Simulation summary

PBEsol predicts that a slab cut parallel to the (001) plane of Ag (~8 Å thick, outermost Ag replaced by Pt) has a mean distance to the nearest neighbour of 2.792 Å, a height between the outermost atoms of 5.854 Å and a distance from a replaced site to the nearest atom of the rest of the film of 2.792 Å.
PBEsol predicts that the (11-20) surface of GaN [R-3m] (9.4 Å film) has a mean distance to the nearest neighbour of 1.691 Å, a distance between the film's outermost nuclei of 7.805 Å and a shortest distance between two atoms of 1.405 Å.
LDA predicts that K5NaSb2 [No. 156] has a formation energy of -0.44 eV/atom.
PBE predicts that a neutral native nitrogen interstitial (N_{i}) in YScIn2N4 [No. 47] (32 atoms per supercell) has a net spin moment of the cell of 1 μB and a largest spin moment on one atom of 0.223 μB.
HSE06 predicts that a GaAlN2(11-20) slab [No. 166] (4.4 Å thick film) (remark: doubtful: the step to a band edge, which was taken from another method's bands, may not hold here) has a calculated band gap of 0.00 eV.
HSE06 gives chlorine at the sulfur position (Cl_{S}) in WMoSTe3 [No. 156] (biaxially strained by +2.4% in the ordered crystal's own (0001) plane, 1 out of 4) a largest spin moment on one atom of 1.032 μB.
PBE gives a GaAl3PAs3(11-20) slab [No. 160] (4.0 Å thick film) a mean distance to the nearest neighbour of 2.379 Å, a distance between the film's outermost nuclei of 2.546 Å and a shortest distance between two atoms of 2.308 Å.
PBE predicts that Sn substituting for Si in CoNi3Si8 [Pm-3m] (1 in 16) has a density of states within about 0.4 eV of the Fermi level of 0.237 states/eV per atom.
PBE+U gives the neutral lithium vacancy (V_{Li}) in LiMnNbO4 [No. 95] (28 atoms per supercell) a net spin moment of the cell of 19 μB and a largest spin moment on one atom of 4.546 μB.
PBE+D3(BJ) predicts that the (010) surface of In2GaSb2As [Cm] (9.0 Å film) (remark: doubtful: it includes the strain energy of another functional's geometry) has a surface energy of 0.60 J/m2.
PBE gives a TiWO5(100) slab [No. 31] (7.6 Å thick film) (remark: doubtful: it includes the strain energy of another functional's geometry) a surface energy of 0.45 J/m2.
PBEsol predicts that an ε-Fe(0001) slab (7.6 Å thick film) (remark: doubtful) has a density of states within about 0.2 eV of the Fermi level of 1.573 states/eV per atom.
PET-OMat-S+D3(BJ) (machine-learned potential) predicts that the neutral aluminum vacancy (V_{Al}) (site 1 of 2) in InAl2N3 [No. 36] (24-atom simulation cell, with respect to the elemental phases) has a formation energy of 9.11 eV.
PBEsol gives a neutral native cadmium interstitial (Cd_{i}) in CdHg3SeTe3 [No. 25] (32-atom simulation cell, with respect to the elemental phases) a formation energy of 1.10 eV.
PBE+D3(BJ) gives Sb4SeSTe4 [No. 6] a lattice constant a of 7.221 Å, a lattice constant b of 4.170 Å, a lattice constant c of 10.14 Å, a density of 6.222 g/cm³, a mean distance to the nearest neighbour of 2.848 Å and a β of the conventional cell of 104.3 °.
r2SCAN gives a neutral Si vacancy (site 2 of 4) in CSi7 [P-4m2] (32-atom cell, C-rich) a formation energy of 3.14 eV.
PET-OMAD-S (machine-learned potential) gives the (11-20) surface of Ga3PAsSb [P3m1] (6.1 Å film) a surface energy of 0.60 J/m2.
PBE predicts that the (11-20) surface of Pb2SSe [R-3m] (8.6 Å film) has a surface energy of 0.24 J/m2.
WC gives a slab cut parallel to the (110) plane of InAs (~9 Å thick, outermost As replaced by N) an ionization potential of 4.79 eV.
PBEsol predicts that a neutral native tin interstitial (Sn_{i}) in Ge3Sn [No. 115] (Ge-rich case, periodic cell with 32 atoms) (remark: doubtful: a label or description may not fit the structure that was computed) has a formation energy of 2.41 eV.
WC gives selenium at the nitrogen position (Se_{N}) (site 4 of 4) in ScInN2 [No. 10] (with 16.7% selenium) a calculated gap between filled and empty levels of 0.000 eV.
GFN1-xTB (tight binding) gives AlGa5As6 [No. 157] a highest zone-centre vibration of the computed cell of 315.5 cm⁻¹ and an energy of mixing from GaAs and AlAs in the P63mc structure of -16.17 meV/atom.
r2SCAN gives a HgZnSeTe(11-20) slab [No. 156] (8.6 Å thick film) an ionization potential of 5.68 eV.
PBE predicts that a ScVMnCo(110) slab [No. 99] (6.2 Å thick film) (remark: doubtful) has a work function of 3.98 eV.